DFT results

* tetragonal La4310 (103) surface, O termination above NiO and, on the other side, NiO termination above O: r2SCAN mean surface energy 1.38 J/m², mean tensile surface stress averaged over directions 1.0 N/m
* sillenite-type Bi₁₂TiO₂₀, Cl_{O}, site 8c at 0.19 0.19 0.19, in the growth that favours it most: r2SCAN with HSE06 band edges (remark: further charges may be stable) formation energy with Fermi level at valence band top (charge +1) -0.79 eV, formation energy with Fermi level at valence band top (charge -1) 5.92 eV
* K2MnP2S6 (P21/c), (011) surface, ending in KS2 over K: r2SCAN+rVV10 outer atoms move out from slab middle (S) 0.06 Å, outer atoms move out from slab middle (K) -0.25 Å
* orthorhombic rubidium titanyl phosphate (Pna2₁, orthorhombic), Ba_{Rb}, site 4a at 0.12 0.78 0.25: r2SCAN with HSE06 band edges (remark: further charges may be stable) zero phonon line (hole capture at charge 0) 3.73 eV, relaxation energy (hole capture at charge 0) 0.96 eV, mean phonon energy (hole capture at charge 0) 97 meV, lower bound on the Huang Rhys factor (hole capture at charge 0) 9.9, classical barrier to nonradiative capture (hole capture at charge 0) 2.01 eV, emission peak if radiative (hole capture at charge 0) 2.77 eV